* trigonal GeSiTa (P3₂12, trigonal), (0001) facet, 6.6-Å-thick slab: PBEsol surface energy γ 2.30 J/m^2